Relaxed structures from a DFT study of interstitial Ti at the 90° Shockley partial in Si (Fd-3m)

They can include metastable forms and reference structures, such as a clean host or a free molecule. Learned potentials proposed many of the starting structures, and made any amorphous part.

The defect in the dipole's cell (Si576Ti, charge +1, net moment 3 μB), relaxed in r2SCAN:
577
Lattice="18.8433 -18.9121 -0.0004 21.0148 18.9121 -0.0003 0 0 15.3992" pbc="T T T"
Si 23.081 -12.993 0.043
Si 18.672 -12.201 0.04
Si 25.254 -12.161 0.033
Si 11.93 -9.846 0.035
Si 14.169 -9.046 0
Si 9.706 -5.785 0.049
Si 30.719 5.803 0.048
Si 26.255 9.062 0.003
Si 21.786 9.854 -0.001
Si 28.494 9.862 0.035
Si 15.175 12.165 0.035
Si 21.755 12.214 0.042
Si 17.347 13.001 0.045
Si 21.006 -16.151 0.105
Si 16.558 -15.346 0.095
Si 16.457 -12.987 0.05
Si 7.475 -6.652 0.054
Si 9.695 -3.37 0.069
Si 31.815 -2.893 0.128
Si 5.068 -2.747 0.112
Si 35.362 2.76 0.11
Si 8.645 2.896 0.127
Si 30.729 3.388 0.069
Si 4.339 3.567 0.102
Si 32.951 6.668 0.054
Si 23.97 13.001 0.052
Si 17.251 15.352 0.101
Si 23.872 15.36 0.097
Si 19.425 16.163 0.105
Si 37.954 -0.391 0.194
Si 2.482 0.404 0.198
Si 4.738 -0.391 0.264
Si 35.7 0.406 0.257
Si 31.342 -0.629 0.543
Si 9.088 0.619 0.533
Si 11.358 0.628 1.422
Si 29.069 -0.623 1.454
Si 28.707 -3.014 1.66
Si 15.74 -0.396 1.687
Si 22.402 -0.374 1.748
Si 18.001 0.397 1.748
Si 24.659 0.43 1.67
Si 26.364 -5.945 1.84
Si 26.403 -3.614 1.761
Si 13.147 -3.472 1.822
Si 19.888 -3.541 1.817
Si 15.447 -2.741 1.815
Si 22.12 -2.724 1.791
Si 18.282 2.746 1.811
Si 24.961 2.77 1.814
Si 11.775 2.909 1.781
Si 27.265 3.492 1.816
Si 13.989 3.593 1.799
Si 20.517 3.554 1.823
Si 14.054 5.931 1.839
Si 15.294 -9.836 1.93
Si 21.943 -9.847 1.914
Si 28.522 -9.802 1.858
Si 17.525 -9.054 1.916
Si 24.14 -9.046 1.902
Si 30.749 -6.798 1.858
Si 17.556 -6.691 1.872
Si 24.156 -6.703 1.855
Si 13.085 -5.852 1.878
Si 19.789 -5.9 1.86
Si 20.629 5.913 1.865
Si 27.338 5.874 1.881
Si 16.259 6.702 1.863
Si 22.861 6.706 1.875
Si 9.685 6.794 1.856
Si 16.284 9.045 1.905
Si 22.898 9.068 1.919
Si 11.907 9.798 1.86
Si 18.479 9.854 1.917
Si 25.13 9.851 1.932
Si 17.695 -16.141 2.029
Si 19.892 -15.349 2.022
Si 13.093 -13.012 1.984
Si 19.785 -12.994 1.971
Si 15.32 -12.206 1.969
Si 21.982 -12.201 1.962
Si 10.815 -9.022 1.961
Si 10.827 -6.617 1.962
Si 32.926 -5.99 1.969
Si 6.319 -5.884 1.985
Si 32.878 -3.66 2.047
Si 6.245 -3.512 2.024
Si 35.002 -2.757 2.036
Si 8.466 -2.648 2.03
Si 31.963 2.667 2.023
Si 5.437 2.768 2.038
Si 34.186 3.528 2.021
Si 7.566 3.659 2.04
Si 7.506 5.99 1.965
Si 29.598 6.636 1.961
Si 29.61 9.04 1.961
Si 18.445 12.208 1.964
Si 25.107 12.221 1.971
Si 20.642 13.005 1.973
Si 20.538 15.36 2.023
Si 22.734 16.154 2.029
Si 1.412 -0.398 2.117
Si 39.019 0.412 2.115
Si 34.639 -0.409 2.204
Si 5.805 0.422 2.213
Si 8.085 -0.311 2.393
Si 32.364 0.333 2.376
Si 12.371 -0.304 3.417
Si 28.068 0.41 3.45
Ti 27.657 -2.036 3.626
Si 25.671 -0.319 3.612
Si 14.665 0.405 3.587
Si 29.718 -3.787 3.715
Si 23.118 -3.556 3.74
Si 16.548 -3.538 3.746
Si 18.809 -2.748 3.742
Si 25.301 -2.746 3.696
Si 12.023 -2.646 3.739
Si 19.075 -0.397 3.68
Si 21.328 0.416 3.682
Si 14.996 2.748 3.716
Si 21.602 2.766 3.746
Si 17.218 3.539 3.74
Si 10.772 3.756 3.732
Si 18.634 -9.843 3.846
Si 25.224 -9.827 3.832
Si 20.849 -9.054 3.834
Si 27.423 -9.059 3.786
Si 14.197 -6.665 3.808
Si 20.871 -6.697 3.792
Si 27.426 -6.74 3.765
Si 29.648 -6.085 3.777
Si 16.451 -5.901 3.793
Si 23.09 -5.912 3.78
Si 28.407 2.729 3.754
Si 23.862 3.557 3.75
Si 17.324 5.896 3.783
Si 23.968 5.918 3.796
Si 10.779 6.061 3.769
Si 12.999 6.734 3.768
Si 19.537 6.701 3.795
Si 26.223 6.682 3.811
Si 13.006 9.053 3.788
Si 19.572 9.059 3.837
Si 15.202 9.83 3.836
Si 21.786 9.854 3.849
Si 16.557 -15.347 3.946
Si 16.456 -12.988 3.9
Si 23.082 -12.992 3.893
Si 18.671 -12.203 3.891
Si 25.255 -12.161 3.884
Si 11.931 -9.843 3.885
Si 14.17 -9.045 3.851
Si 7.475 -6.652 3.905
Si 9.706 -5.785 3.899
Si 9.695 -3.37 3.919
Si 30.752 3.397 3.92
Si 30.723 5.811 3.899
Si 32.955 6.672 3.904
Si 26.255 9.062 3.853
Si 28.494 9.861 3.886
Si 15.178 12.163 3.888
Si 21.755 12.214 3.892
Si 17.348 13.002 3.895
Si 23.97 13.001 3.902
Si 23.872 15.36 3.947
Si 21.006 -16.151 3.955
Si 31.808 -2.864 3.982
Si 5.068 -2.747 3.962
Si 37.95 -0.391 4.047
Si 2.482 0.404 4.048
Si 35.36 2.76 3.96
Si 8.646 2.896 3.977
Si 4.339 3.568 3.953
Si 17.251 15.354 3.953
Si 19.425 16.164 3.956
Si 4.738 -0.391 4.114
Si 35.694 0.406 4.111
Si 31.361 -0.581 4.365
Si 9.088 0.619 4.383
Si 29.137 -0.573 5.332
Si 11.358 0.628 5.272
Si 15.74 -0.396 5.537
Si 26.442 -3.581 5.637
Si 22.382 -0.375 5.613
Si 18.001 0.397 5.6
Si 24.631 0.424 5.578
Si 11.775 2.909 5.631
Si 13.989 3.593 5.649
Si 28.522 -9.801 5.71
Si 30.752 -6.803 5.711
Si 17.556 -6.691 5.723
Si 24.167 -6.691 5.712
Si 13.084 -5.853 5.729
Si 19.788 -5.901 5.715
Si 26.375 -5.919 5.674
Si 13.147 -3.473 5.672
Si 19.886 -3.542 5.675
Si 28.737 -2.909 5.688
Si 15.447 -2.741 5.665
Si 22.117 -2.724 5.68
Si 18.282 2.746 5.662
Si 24.956 2.765 5.675
Si 27.259 3.496 5.695
Si 20.517 3.554 5.676
Si 14.054 5.931 5.689
Si 20.629 5.913 5.716
Si 27.336 5.876 5.734
Si 16.259 6.701 5.713
Si 22.861 6.706 5.727
Si 9.685 6.794 5.706
Si 11.908 9.795 5.713
Si 13.093 -13.011 5.836
Si 19.786 -12.992 5.822
Si 15.32 -12.206 5.82
Si 21.984 -12.197 5.812
Si 15.294 -9.836 5.78
Si 21.947 -9.843 5.765
Si 17.525 -9.054 5.767
Si 10.815 -9.022 5.811
Si 24.144 -9.037 5.752
Si 10.827 -6.618 5.812
Si 32.924 -5.981 5.814
Si 6.319 -5.884 5.835
Si 7.507 5.991 5.815
Si 29.597 6.634 5.814
Si 16.285 9.045 5.756
Si 29.61 9.039 5.812
Si 22.898 9.068 5.769
Si 18.479 9.854 5.767
Si 25.129 9.851 5.782
Si 18.445 12.208 5.814
Si 25.107 12.221 5.821
Si 20.642 13.005 5.824
Si 17.695 -16.14 5.879
Si 19.893 -15.347 5.872
Si 32.875 -3.648 5.893
Si 6.245 -3.512 5.873
Si 35.002 -2.755 5.89
Si 8.466 -2.648 5.88
Si 31.965 2.666 5.887
Si 5.437 2.768 5.888
Si 34.186 3.529 5.874
Si 7.566 3.659 5.889
Si 20.538 15.361 5.873
Si 22.734 16.154 5.88
Si 1.412 -0.398 5.967
Si 39.019 0.412 5.966
Si 34.632 -0.409 6.061
Si 5.804 0.422 6.063
Si 8.085 -0.311 6.243
Si 32.354 0.328 6.241
Si 12.371 -0.305 7.266
Si 28.033 0.328 7.29
Si 25.744 -0.384 7.449
Si 14.665 0.405 7.437
Si 19.068 -0.397 7.536
Si 21.317 0.416 7.545
Si 27.42 -9.05 7.633
Si 20.884 -6.689 7.642
Si 27.42 -6.728 7.612
Si 29.646 -6.082 7.62
Si 16.45 -5.902 7.644
Si 23.1 -5.884 7.63
Si 29.687 -3.779 7.634
Si 16.546 -3.539 7.598
Si 23.212 -3.528 7.587
Si 18.805 -2.748 7.598
Si 25.435 -2.725 7.554
Si 12.023 -2.646 7.589
Si 14.996 2.747 7.566
Si 28.399 2.667 7.6
Si 21.601 2.766 7.599
Si 17.217 3.539 7.591
Si 23.861 3.561 7.607
Si 10.772 3.756 7.582
Si 17.324 5.895 7.633
Si 23.967 5.921 7.649
Si 10.779 6.061 7.619
Si 12.999 6.734 7.619
Si 19.537 6.701 7.645
Si 13.007 9.053 7.64
Si 23.082 -12.992 7.743
Si 18.672 -12.2 7.741
Si 25.254 -12.16 7.733
Si 11.929 -9.846 7.735
Si 18.638 -9.84 7.696
Si 25.224 -9.826 7.682
Si 14.169 -9.047 7.701
Si 20.853 -9.047 7.684
Si 14.196 -6.666 7.658
Si 9.705 -5.785 7.749
Si 26.222 6.684 7.665
Si 19.572 9.059 7.687
Si 26.255 9.063 7.703
Si 15.201 9.833 7.684
Si 21.786 9.854 7.699
Si 28.494 9.861 7.736
Si 15.175 12.168 7.735
Si 21.756 12.214 7.742
Si 17.347 13.003 7.745
Si 21.006 -16.151 7.805
Si 16.558 -15.346 7.796
Si 16.457 -12.986 7.751
Si 7.475 -6.652 7.755
Si 9.695 -3.37 7.769
Si 31.8 -2.877 7.83
Si 5.068 -2.747 7.812
Si 35.361 2.761 7.812
Si 8.646 2.897 7.827
Si 30.731 3.386 7.773
Si 4.339 3.568 7.802
Si 30.719 5.802 7.751
Si 32.95 6.668 7.755
Si 23.97 13.001 7.752
Si 17.251 15.355 7.805
Si 23.872 15.36 7.797
Si 19.426 16.165 7.807
Si 37.949 -0.391 7.898
Si 2.481 0.404 7.898
Si 4.738 -0.391 7.964
Si 35.693 0.406 7.965
Si 31.333 -0.602 8.226
Si 9.088 0.619 8.233
Si 29.067 -0.607 9.132
Si 11.358 0.627 9.121
Si 15.737 -0.396 9.389
Si 24.669 0.412 9.398
Si 26.369 -5.923 9.534
Si 26.431 -3.585 9.49
Si 13.146 -3.473 9.522
Si 19.902 -3.54 9.52
Si 28.64 -2.886 9.485
Si 15.445 -2.741 9.516
Si 22.14 -2.731 9.508
Si 22.409 -0.382 9.453
Si 17.996 0.398 9.454
Si 18.281 2.746 9.513
Si 24.97 2.757 9.52
Si 11.774 2.909 9.481
Si 27.27 3.49 9.53
Si 13.989 3.592 9.498
Si 20.516 3.555 9.528
Si 14.055 5.929 9.538
Si 15.294 -9.837 9.63
Si 21.946 -9.844 9.614
Si 28.52 -9.798 9.557
Si 17.526 -9.053 9.616
Si 24.142 -9.038 9.602
Si 30.746 -6.798 9.56
Si 17.559 -6.691 9.572
Si 24.164 -6.694 9.56
Si 13.084 -5.853 9.579
Si 19.792 -5.899 9.562
Si 20.629 5.913 9.566
Si 27.338 5.87 9.583
Si 16.259 6.702 9.562
Si 22.86 6.707 9.578
Si 9.684 6.797 9.555
Si 16.284 9.046 9.603
Si 22.898 9.069 9.62
Si 11.906 9.799 9.561
Si 18.479 9.855 9.616
Si 25.129 9.851 9.633
Si 17.695 -16.14 9.729
Si 19.892 -15.348 9.722
Si 13.092 -13.014 9.685
Si 19.786 -12.992 9.672
Si 15.319 -12.207 9.67
Si 21.984 -12.198 9.662
Si 10.814 -9.023 9.661
Si 10.826 -6.618 9.662
Si 32.922 -5.983 9.664
Si 6.319 -5.884 9.685
Si 32.871 -3.652 9.744
Si 6.245 -3.512 9.723
Si 34.997 -2.756 9.739
Si 8.466 -2.648 9.73
Si 31.96 2.662 9.733
Si 5.437 2.769 9.738
Si 34.182 3.526 9.723
Si 7.566 3.66 9.739
Si 7.506 5.991 9.665
Si 29.596 6.633 9.664
Si 29.61 9.038 9.662
Si 18.445 12.208 9.663
Si 25.107 12.221 9.671
Si 20.641 13.006 9.673
Si 20.539 15.361 9.723
Si 22.735 16.154 9.73
Si 1.411 -0.398 9.817
Si 39.018 0.412 9.817
Si 34.623 -0.41 9.911
Si 5.805 0.422 9.912
Si 8.085 -0.311 10.092
Si 32.341 0.323 10.089
Si 12.37 -0.305 11.117
Si 28.046 0.321 11.13
Si 25.752 -0.391 11.293
Si 14.662 0.405 11.288
Si 29.661 -3.752 11.416
Si 16.551 -3.539 11.445
Si 23.201 -3.528 11.437
Si 18.813 -2.749 11.44
Si 25.422 -2.735 11.406
Si 12.022 -2.646 11.439
Si 19.079 -0.398 11.381
Si 21.334 0.412 11.384
Si 14.995 2.747 11.416
Si 28.399 2.662 11.444
Si 21.606 2.763 11.446
Si 17.216 3.541 11.441
Si 10.771 3.756 11.431
Si 18.638 -9.841 11.546
Si 25.225 -9.826 11.531
Si 27.421 -9.052 11.485
Si 20.852 -9.048 11.534
Si 14.197 -6.666 11.507
Si 20.883 -6.69 11.491
Si 27.425 -6.731 11.463
Si 29.644 -6.057 11.466
Si 16.452 -5.901 11.492
Si 23.097 -5.885 11.479
Si 23.867 3.554 11.45
Si 17.323 5.897 11.482
Si 23.969 5.916 11.496
Si 10.778 6.061 11.468
Si 12.999 6.732 11.467
Si 19.536 6.702 11.495
Si 26.224 6.68 11.512
Si 13.007 9.051 11.486
Si 19.572 9.06 11.537
Si 15.201 9.831 11.533
Si 21.785 9.856 11.548
Si 16.556 -15.347 11.646
Si 16.456 -12.987 11.6
Si 23.082 -12.992 11.593
Si 18.671 -12.201 11.59
Si 25.254 -12.159 11.583
Si 11.93 -9.846 11.585
Si 14.169 -9.046 11.55
Si 7.475 -6.653 11.604
Si 9.705 -5.786 11.598
Si 9.694 -3.37 11.619
Si 30.729 3.384 11.621
Si 30.719 5.8 11.6
Si 32.95 6.667 11.604
Si 26.255 9.061 11.553
Si 28.494 9.861 11.585
Si 15.175 12.164 11.582
Si 21.755 12.215 11.592
Si 17.346 13.002 11.594
Si 23.97 13.001 11.601
Si 23.873 15.36 11.646
Si 21.007 -16.151 11.654
Si 31.783 -2.884 11.676
Si 5.069 -2.746 11.661
Si 37.946 -0.392 11.748
Si 2.483 0.405 11.747
Si 35.359 2.759 11.661
Si 8.645 2.896 11.676
Si 4.34 3.568 11.652
Si 17.252 15.354 11.652
Si 19.426 16.164 11.656
Si 4.74 -0.391 11.813
Si 35.687 0.404 11.814
Si 31.338 -0.607 12.082
Si 9.088 0.619 12.083
Si 29.07 -0.608 12.984
Si 11.357 0.628 12.971
Si 15.739 -0.396 13.236
Si 24.675 0.412 13.241
Si 26.429 -3.589 13.337
Si 28.637 -2.889 13.293
Si 22.413 -0.382 13.301
Si 18 0.397 13.297
Si 11.774 2.909 13.33
Si 13.989 3.593 13.349
Si 28.52 -9.802 13.406
Si 30.748 -6.804 13.395
Si 17.558 -6.691 13.422
Si 24.162 -6.696 13.407
Si 13.084 -5.853 13.428
Si 19.791 -5.899 13.41
Si 26.367 -5.927 13.383
Si 13.147 -3.473 13.371
Si 19.897 -3.54 13.37
Si 15.447 -2.741 13.363
Si 22.133 -2.731 13.355
Si 18.282 2.746 13.361
Si 24.972 2.757 13.368
Si 27.273 3.485 13.377
Si 20.517 3.554 13.373
Si 14.054 5.931 13.388
Si 20.629 5.913 13.414
Si 27.339 5.866 13.432
Si 16.258 6.702 13.412
Si 22.86 6.708 13.423
Si 9.685 6.794 13.405
Si 11.907 9.794 13.407
Si 13.091 -13.015 13.534
Si 19.786 -12.993 13.521
Si 15.319 -12.208 13.519
Si 21.983 -12.199 13.511
Si 15.293 -9.837 13.479
Si 21.945 -9.845 13.463
Si 17.525 -9.054 13.465
Si 10.814 -9.023 13.51
Si 24.141 -9.039 13.451
Si 10.827 -6.618 13.511
Si 32.923 -5.99 13.513
Si 6.319 -5.884 13.534
Si 7.506 5.99 13.514
Si 29.596 6.634 13.512
Si 16.284 9.046 13.454
Si 29.61 9.038 13.511
Si 22.897 9.07 13.467
Si 18.479 9.854 13.466
Si 25.13 9.851 13.482
Si 18.445 12.208 13.513
Si 25.107 12.221 13.521
Si 20.641 13.005 13.523
Si 17.696 -16.14 13.578
Si 19.893 -15.348 13.571
Si 32.876 -3.658 13.579
Si 6.245 -3.512 13.573
Si 34.999 -2.757 13.586
Si 8.466 -2.648 13.58
Si 31.959 2.659 13.582
Si 5.437 2.768 13.587
Si 34.181 3.524 13.573
Si 7.565 3.659 13.589
Si 20.539 15.36 13.572
Si 22.735 16.154 13.579
Si 1.413 -0.398 13.665
Si 39.021 0.412 13.663
Si 34.622 -0.412 13.764
Si 5.805 0.422 13.762
Si 8.084 -0.311 13.942
Si 32.337 0.319 13.945
Si 12.371 -0.304 14.966
Si 28.051 0.311 14.992
Si 25.756 -0.388 15.14
Si 14.665 0.405 15.136
Si 29.717 -3.79 15.17
Si 25.418 -2.727 15.245
Si 19.075 -0.397 15.228
Si 21.329 0.415 15.227
Si 27.422 -9.056 15.335
Si 20.882 -6.69 15.34
Si 27.421 -6.735 15.311
Si 29.65 -6.089 15.313
Si 16.451 -5.901 15.341
Si 23.096 -5.887 15.326
Si 16.547 -3.539 15.294
Si 23.198 -3.53 15.281
Si 18.806 -2.748 15.287
Si 12.024 -2.646 15.288
Si 14.996 2.748 15.265
Si 28.402 2.657 15.295
Si 21.604 2.766 15.294
Si 17.217 3.54 15.289
Si 23.863 3.562 15.292
Si 10.772 3.756 15.281
Si 17.324 5.896 15.332
Si 23.968 5.922 15.343
Si 10.779 6.06 15.318
Si 12.999 6.734 15.318
Si 19.537 6.701 15.344
Si 13.006 9.054 15.336
Si 18.637 -9.841 15.395
Si 25.224 -9.828 15.38
Si 20.852 -9.049 15.383
Si 14.196 -6.666 15.357
Si 26.224 6.682 15.358
Si 19.572 9.059 15.386
Si 15.201 9.831 15.384
